First-principles data

compound & space group & system & theory & remark & result \\
\hline
WC & P$\bar{6}$m2, hexagonal & vacancy-mediated In diffusion, on the C sublattice, in a pair with one C vacancy & PBEsol on r2SCAN geometries & not checked against measurements & solute-vacancy binding energy (positive if they attract) 0.55 eV \\
InAl$_{3}$P$_{4}$ & P$\bar{4}$3m, cubic & Ca substituting for In (Ca$_{In}$), atomically ordered alloy & DD-RSH-CAM & not converged with the cell's size; a lower state may be missing; this method missed its lab check & transition level above valence band (+1/0) 0.16 eV; transition level below conduction band (+1/0) 2.39 eV; transition level above valence band (0/-1) 0.52 eV; transition level below conduction band (0/-1) 2.03 eV \\
IrSi & Pnma, orthorhombic & Cr substituting for Si (Cr$_{Si}$), chemical potentials bounded by the elemental phases or spontaneous vacancy formation, competing compounds not considered & optB86b-vdW on r2SCAN geometries & not checked against measurements & solution energy (Ir-rich, Cr from bulk Cr) 1.16 eV; solution energy (Si-rich, Cr from bulk Cr) 2.45 eV \\
alpha-cristobalite SiO$_{2}$ (101) (chlorine coverage: 4.9 atoms/nm²) & - & one impact of a neutral 25 eV Ar atom, normally incident, aimed 1.52 Å from Cl at height 1.5 Å and 1.48 Å from Si at depth 0.5 Å, substrate temperature 0 K, depths relative to the highest substrate atom, negative above it & r2SCAN molecular dynamics & one trajectory, not a mean & gain in potential energy (at 34 fs) 4.83 eV; gain in potential energy (at 42 fs) 3.36 eV; gain in potential energy (at 58.5 fs) 7.96 eV; gain in potential energy (at 83.8 fs) 12.99 eV; gain in potential energy (at 115.4 fs) 15.15 eV; gain in potential energy (at 198.5 fs) 12.04 eV \\
a regular Al atom (as a self-trapping site) near the interface of amorphous Al2O3 on amorphous InGaZn4O7 & - & 2.2 Å into the amorphous Al2O3 from interface 2, at a site bonded to 4 O, Fermi level at the VBM of amorphous InGaZn4O7 & HISS & one site in one model; not checked against measurements & formation energy from the neutral site as built (charge 0) 0.00 eV \\
clean, 2×1-reconstructed (001) face of silicon & - & band of the symmetric Si-Cl stretch of Cl bonded to Si (mixed with the motion of the slab's own bonds; Si-Si stretch of Si bonded to three Cl and Si; the lower in wavenumber of 2 such; one mode per cell) at the reacting site after the step SiHCl3(g) → SiCl3* + H* (at the two atoms of one dimer (bare Si and bare Si)), computational cell 2.4 nm² in area & DFT-PBEsol & not checked against measurements; the product may have lower forms; less sure, as it couples to atoms that were held; rough, from few k-points & infrared intensity (per cell, summed over both in-plane directions) 12 km/mol \\
non-crystalline Ga-Zn oxide of metal composition Ga:Zn = 1:5 & - & O atom (bonded to 4 Zn; 3.04 Å from the defect) at an O vacancy holding two H (charge 0; as two H on metals; the missing O was bonded to 2 Ga and 1 Zn; nearest metals Ga at 1.8 Å, Zn at 2.0 Å, Ga at 2.8 Å, Zn at 3.2 Å and Zn at 3.3 Å) & DFT-r2SCAN & not checked against measurements; a learned potential made the glass; includes a lasting rearrangement of the glass; with the core hole its sign may differ & initial-state O 1s binding-energy shift (relative to its element's mean in the defect-free film) 0.20 eV; initial-state O 1s binding-energy shift (relative to the same atom without the defect) 0.46 eV \\
O vacancy decorated with NH near the interface of amorphous SiO$_{2}$ on amorphous InGaZnO$_{4}$ & - & d$_{int}$ = 0.7 Å (in a-InGaZnO$_{4}$, from interface #2) & DFT-HSE06 & one site in one model; a lower structure may be missing; not checked against measurements & binding energy (positive if bound) relative to a free NH radical (charge +2 before and after) 2.32 eV; binding energy (positive if bound) relative to a free NH radical (Fermi level at the VBM of amorphous InGaZnO4) 2.32 eV; binding energy (positive if bound) relative to a free NH radical (Fermi level at mid-gap of amorphous InGaZnO4) 2.32 eV; binding energy (positive if bound) relative to a free NH radical (Fermi level at the CBM of amorphous InGaZnO4) 4.60 eV \\
hydrogen interstitial (H_i) in a-In-Al-Zn-O with In:Al:Zn = 3:1:2 & - & total charge +1, hydroxyl with metal–O distances 1.89 Å (Al), 2.03 Å (Zn), 2.36 Å (In), H lying 1.47 Å from the nearest other O & DFT-r2SCAN & a learned potential made the glass; this method's wavenumbers just missed their lab check & harmonic O-H stretch wavenumber 2446 cm-1; O-H bond length 1.030 Å; Bader charge of H 0.62 e \\
H-terminated Ge(111) (one H per surface Ge atom) & - & ordered monolayer of the alkyne C20H38 (Ge-H* + R-C≡CH → Ge-CH=CHR*, R = octadecyl) & BEEF-vdW on rev-vdW-DF2 geometries & this kind of calculation missed its lab check & packing density with the lowest energy per molecule (out of 3.61 and 4.81) 4.81 molecules/nm² \\
gaseous MnCp(CO)(PH3) & - & name: carbonyl(cyclopentadienyl)(phosphine)manganese & r2SCAN-D4//ωB97X-D3(BJ) & the singlet is spin-contaminated, so the true gap may differ much; a ground state's spin is unsure & electronic energy of the singlet relative to the triplet 0.25 eV \\
zincblende GaP & - & vacancy-N pair (V$_{Ga}$–N$_{P}$), charge -3, C3v symmetry, local vibrational mode: the 2nd highest of 2, in a phonon gap & PBEsol at r2SCAN's lattice & its lab check passed, but had no case like this & harmonic wavenumber (64-site cell, one k-point) 292 cm-1 \\
CH$_{3}$C(O)O* dissociation to CH$_{2}$C(O)O* + H* at the (111) surface of platinum & - & - & optB88-vdW//rev-vdW-DF2 & not checked against measurements & reaction energy (each species adsorbed separately) 0.72 eV \\
α-Al$_{2}$O$_{3}$ & - & Pt at an interstitial site (Pt$_{i}$), charge +1, spin 1/2, about C1 symmetry, nucleus: O with 3 Al at 1.86 to 1.94 Å and 1 Pt at 2.02 Å, 2.02 Å from the atom with the most spin & r2SCAN on HSE06 geometries & in a test radical the isotropic part was over 25% off the all-electron value & isotropic ¹⁷O hyperfine coupling a -46.0 MHz; axial ¹⁷O hyperfine coupling b (A∥ = a + 2b) -17.4 MHz \\
amorphous Ga-Zn oxide (Ga:Zn = 1:2) & - & O atom (bonded to 2 Ga and 2 Zn; 3.40 Å from the defect) at an O vacancy holding two H (charge +2; as one H on metal and a hydroxyl; the missing O was bonded to 2 Ga and 1 Zn; nearest metals Ga at 1.9 Å, Ga at 1.9 Å, Ga at 2.9 Å, Zn at 3.0 Å and Zn at 3.3 Å) & HSE06 on r2SCAN geometries & such values missed their lab check; a learned potential made the glass & quadrupole coupling C_Q of ¹⁷O -2.35 MHz \\
short-circuited TiN(111)/Hf$_{0.5}$Zr$_{0.5}$O$_{2}$(001)/TiN(111) capacitor with a polar Pca2_1 film and Ti-terminated electrodes & - & 8 cation planes thick, ordered alloy, rock-salt TiN strained to fit the film, abrupt single-domain model, polarization counted from cubic fluorite, with 1 O removed for each outermost cation at its top interface, at the bottom electrode & spin-polarized r2SCAN+rVV10 on geometries relaxed without spin & the same calculation in r2SCAN+rVV10 missed its lab check; a band edge is near the Fermi level in r2SCAN+rVV10, so carriers may spill into the film; electrons in the film probably pin an interface's barrier; includes any change in the interface's bonding & change in the electron barrier on polarization switching (pointing away from the electrode minus toward it) 0.37 eV \\